Calculated properties

KInSe2 [R-3m] | r2SCAN+rVV10 | density: 4.82 g/cm³ | cohesive energy: 3.31 eV/atom
Pd2Si [P-62m] | r²SCAN | density: 9.45 g/cm³ | energy above competing phases: -115 meV/atom | cohesive energy: 4.97 eV/atom | states at Fermi level: 0.19 per eV per atom [measured: density = 9.59 g/cm³]
HgSe [Pnma] | GGA-PBE | density: 7.29 g/cm³ | energy above competing phases: 54 meV/atom | cohesive energy: 1.56 eV/atom [measured: HgSe (F-43m): density = 8.25 g/cm³ (300 K), cohesive energy = 344 kJ/mol (heats of formation)]
Mn₂LiF₆ [P4₂nm] | r²SCAN | density: 3.65 g/cm³ | cohesive energy: 4.42 eV/atom
ZrMg₂Br₆ [P3m1] | r2SCAN+rVV10 | density: 4.44 g/cm³ | energy above competing phases: 20 meV/atom | cohesive energy: 3.68 eV/atom
MnCa₄S₅ [P4/nmm] | r²SCAN | density: 2.71 g/cm³ | energy above competing phases: 54 meV/atom | cohesive energy: 4.77 eV/atom
CsScCl4 [P-62m] | r2SCAN+rVV10 | density: 2.84 g/cm³ | energy above competing phases: 65 meV/atom | cohesive energy: 4.18 eV/atom
B1 PbTe | r2SCAN+rVV10 | density: 8.13 g/cm³ | cohesive energy: 3.29 eV/atom [measured: density = 8.16 g/cm³ (300 K), cohesive energy = 465 kJ/mol (heats of formation)]
AlCo₂O₄ [Imma] | r2SCAN+U | density: 5.23 g/cm³ | energy above competing phases: -3 meV/atom
RbClO3 [R3m] | rev-vdW-DF2 | density: 3.27 g/cm³ [measured: density = 3.19 g/cm³ (given as specific gravity)]
Y2O2BrCl [P4mm] | r²SCAN | density: 4.61 g/cm³ | energy above competing phases: 17 meV/atom | cohesive energy: 6.08 eV/atom
SnMgF₆ [R-3] | r2SCAN+rVV10 | density: 4.21 g/cm³ | energy above competing phases: -87 meV/atom | cohesive energy: 4.53 eV/atom